Simulation summary

formula & space group & theory & result \\
\hline
Ni$_6$NbTi & P6$_3$/mmc & DFT-r2SCAN & density 8.71 g/cm³; energy above competing phases 47 meV/atom; cohesive energy 5.21 eV/atom; states at Fermi level 0.43 per eV per atom \\
cubic Rb$_2$S & - & G₀W₀@r²SCAN, before the exciton & calculated band gap by G0W0, before the exciton 3.87 eV \\